DFT results

Compound & Symmetry & Method & Remark & Energy relative to the composition-weighted average of Rb$_3$TeF and K$_3$TeF in their Pm$\bar{3}$m forms [meV per atom] \\
\hline
Rb$_2$KTeF & #123 & HSE06 hybrid DFT & doubtful: it includes the strain energy of another functional's geometry & 7.842 \\